First-principles data

With scalar-relativistic ωB97M-V, we obtain for a pair of neutral Cd and W atoms in vacuum (lowest-energy state found, with respect to the isolated atoms) (remark: not checked against measurements; lacks spin-orbit coupling, which matters here) a pair interaction energy at an interatomic distance of 1.8 Å of 10.42 eV, a pair interaction energy at an interatomic distance of 2 Å of 4.490 eV, a pair interaction energy at an interatomic distance of 2.2 Å of 1.618 eV, a pair interaction energy at an interatomic distance of 2.4 Å of 0.297 eV and a pair interaction energy at an interatomic distance of 2.6 Å of -0.247 eV.

Calculations on an isolated pair of neutral Kr and Pb atoms (lowest electronic state found, relative to the separate atoms) with scalar-relativistic Hartree-Fock (remark: not checked against measurements; lacks spin-orbit coupling, which matters here) yield a pair interaction energy at an interatomic distance of 3 Å of 0.280 eV and a pair interaction energy at an interatomic distance of 3.25 Å of 0.118 eV.